Simulation summary

Al2In2PSb2As (space group C2, #5) | PBEsol | bulk modulus: 58 GPa
AgCd2BaGe (space group I4mm, #107) | PET-MAD-S 1.6 (machine-learned potential) | bulk modulus: 49 GPa
PbSnSr6NF (space group F-43m, #216) | SevenNet-0 (machine-learned potential) | bulk modulus: 31 GPa
AcSr2NaTe3Se (space group Pm, #6) | MACE-MPA-0 (machine-learned potential) | bulk modulus: 32 GPa
TaLaSrBaO6 (space group R3, #146) | MACE-MPA-0 (machine-learned potential) | bulk modulus: 116 GPa
PTaO4 (space group Amm2) | MACE-MPA-0+D3(BJ) (machine-learned potential) | bulk modulus: 121 GPa
Au2SiSe3 (space group Cc, #9) | PBEsol | bulk modulus: 29 GPa
InZn2Sc (space group P4/mmm, #123) | PBEsol | bulk modulus: 81 GPa
Pt3NiSi8 (space group Pm-3m, #221) | PBEsol | bulk modulus: 155 GPa
NiPt3Fe2 (space group C2/m, #12) | EAM (force field) | bulk modulus: 211 GPa
Cu3C (space group P6_322, #182) | vdW-DF-C09 | bulk modulus: 169 GPa
VTiTaSi6 (space group Fmm2, #42) | PET-OMAD-S (machine-learned potential) | bulk modulus: 158 GPa
GaY3O (space group Pm-3m, #221) | MACE-MPA-0 (machine-learned potential) | bulk modulus: 80 GPa
Pb3SnCGe3 (space group P3m1, #156) | HSE06 | bulk modulus: 53 GPa
W7Ta (space group P4/mmm, #123) | PET-OMAD-S (machine-learned potential) | bulk modulus: 279 GPa
CuPd (space group R-3m, #166) | r2SCAN | bulk modulus: 173 GPa
Ba2CuAgN (space group P4/mmm) | SevenNet-0 (machine-learned potential) | bulk modulus: 44 GPa
Ba2AgP (space group R-3m) | PET-MAD-S 1.6 (machine-learned potential) | bulk modulus: 23 GPa
ZrHfCSe (space group P-6m2, #187) | PET-OMAD-S (machine-learned potential) | bulk modulus: 156 GPa
Zr4N (space group Pm-3m, #221) | PET-OMAD-S (machine-learned potential) | bulk modulus: 131 GPa
Ga4Cd3ZnMg4 (space group P-43m, #215) | PBEsol | bulk modulus: 48 GPa
IrTi3Zr2 (space group R-3m, #166) | SevenNet-0 (machine-learned potential) | bulk modulus: 144 GPa
Co3Pt (space group Pm-3m) | AM05 | bulk modulus: 237 GPa
Zr3VC4 (space group Cmmm) | HSE06 | bulk modulus: 254 GPa